Calculated properties

Q: What does RPBE//r²SCAN+rVV10 give for the reaction Cl* + H* → HCl(g) (recombinative desorption) at the two atoms of the upper terrace's last dimer (Si-Cl and Si-H) on Si(001)-(2×1):H surface with SB steps of the rebonded type, bare only at the reaction site (4.73 nm² cell) (remark: not checked against measurements; a bare dimer is flat rather than buckled in some state)?
A: The reaction energy ΔE_r to the isolated products is 2.50 eV, the ΔE_r to the adsorbed product state, prior to desorption is 2.42 eV and the desorption energy E_des (gaseous product) is 0.08 eV.

Task: estimate the HSE06-D3(BJ)//r²SCAN+rVV10 result for the reaction O-H* + SiMe2(nOct)(NMe2) → O-SiMe2(nOct)* + HNMe2 (SiMe2(nOct)(NMe2) = (dimethylamino)dimethyl(octyl)silane) on OH-terminated amorphous SiO2 (4.1 OH nm⁻²) (2.90 nm² cell) (remark: not checked against measurements; one patch of a glass that a learned potential made; the slab has a lower form).
Answer: reaction energy to the fully separated products, referenced to the separated reactants -1.20 eV and energy of the separated products relative to the separated reactants, with surface annealing -1.31 eV

Task: estimate the optB88-vdW//rev-vdW-DF2 result for the dissociation of SiI2N(C(CH3)(NCH3))(CH3)* into SiIN(C(CH3)(NCH3))(CH3)* and I* on the Si-terminated (011) surface of MnP-type RhSi (axes b < a < c) (remark: not checked against measurements).
Answer: energy of reaction with all species adsorbed separately -0.63 eV

Q: What does optB88-vdW//rev-vdW-DF2 give for the reaction Al(acac)(CH3)2* → Al(acac)(CH3)* + CH3* on Al/Ir-terminated IrAl(110) (acac: acetylacetonate) (remark: this method puts whole depositions too far uphill; a bond is so stretched that an adsorbate may be little more than its pieces)?
A: The energy of reaction with all species adsorbed separately is -0.62 eV.

Q: What does RPBE//r²SCAN+rVV10 give for the reaction EtOH → OEt* + H* (by O-H scission; EtOH = ethanol) on clean molybdenum (110) surface (1.12 nm² cell) (remark: not checked against measurements)?
A: The reaction energy from the separated reactants to the adsorbed products is -1.47 eV.

Q: What does r²SCAN+rVV10//rev-vdW-DF2 give for loss of the CH3C(O)CC(CH3)O ligand from adsorbed Ir(CH3C(O)CC(CH3)O)(CO)2, giving Ir(CO)2* + CH3C(O)CC(CH3)O*, on Ir(111) (remark: this method puts whole depositions too far uphill)?
A: The energy of reaction with all species adsorbed separately is 0.18 eV.

Q: What does optB88-vdW//rev-vdW-DF2 give for the reaction NH3* + O* → NH2* + OH* on the Co(0001) surface (remark: not checked against measurements)?
A: The energy of reaction with all species adsorbed separately is 0.25 eV.

Q: What does HSE06-D3(BJ)//r²SCAN+rVV10 give for the reaction [C3H7O]* + MoO2Cl2 → Cl* + [C3H7O]MoO2Cl at a full inhibitor layer of isopropanol (bound by iPrOH + OH* → C3H7O* + H2O; 3.6 per nm²), less one molecule per cell, on OH-terminated amorphous Al2O3 (7.2 OH nm⁻²) (1.11 nm² cell) (remark: not checked against measurements; one patch of a glass that a learned potential made; the slab has a lower form)?
A: The reaction energy from the separated reactants to the adsorbed products is -0.92 eV and the reaction energy to the fully separated products, referenced to the separated reactants is -0.15 eV.

Q: What does optB88-vdW//rev-vdW-DF2 give for the decomposition of CO* into C* and O* over Ru(0001) with a pre-existing adlayer of 5.9 CO/nm² (1.02 nm² cell) (remark: not checked against measurements)?
A: The energy of reaction with all species adsorbed separately is 0.01 eV.

Q: What does optB88-vdW//rev-vdW-DF2 give for the reaction Co(EtCp)2* → Co(EtCp)* + (EtCp)* on Si-terminated CoSi2(111) (remark: this method puts whole depositions too far uphill)?
A: The energy of reaction with all species adsorbed separately is -1.11 eV.

Task: estimate the rev-vdW-DF2 result for CH3CH* dissociation to CH3C* + H* over Si-terminated HfSi(210) (lattice constants b < c < a) (remark: not checked against measurements).
Answer: energy of reaction with all species adsorbed separately 0.40 eV

Task: estimate the optB88-vdW//rev-vdW-DF2 result for CCHCHCCHCHC* dissociation to CCHCHCCHCC* + H* at the (211) surface of rhodium (remark: not checked against measurements).
Answer: energy of reaction with all species adsorbed separately 0.77 eV